Q: What does DFT-HSE06 give for Bi2MgHfO8 (Imm2)?
A: The theoretical band gap Eg is 1.21 eV.